Computed values

| Compound | Symmetry | Case | Functional | Remark | Result |
|---|---|---|---|---|---|
| silver hexafluoroantimonate(V) (AgSbF6) | Ia-3, cubic | antimony-site germanium | r2SCAN with HSE06 band edges | further charges may be stable | ZPL energy for electron capture by the 0 charge state 2.28 eV; relaxation energy E_rel (electron capture, initial charge 0) 1.04 eV; mean phonon energy ħω for electron capture at q = 0 51 meV; classical energy barrier to non-radiative electron capture by the defect in charge state 0 0.36 eV; PL band maximum ħω_max for radiative capture of a CBM electron in charge state 0 1.23 eV; full width at half maximum of the emission band at 300 K for electron capture at charge 0 0.63 eV |
| SrBi2O4 (strontium bismuth oxide) | C2/m, monoclinic | oxygen-site chlorine, 4i site at (0.21, 0, 0.85) | r2SCAN+rVV10 with HSE06 band edges | further charges may be stable | zero-phonon energy for hole capture at a centre of charge -1 3.00 eV; relaxation energy for hole capture in charge state -1 0.87 eV; ⟨ħω⟩ (h⁺ capture, initial q = -1) 28 meV; S (Huang–Rhys, lower bound) for h⁺ capture at q = -1 31.4; classical barrier for nonradiative hole capture in charge state -1 1.30 eV; luminescence peak if a centre of charge -1 captures a hole radiatively 2.13 eV |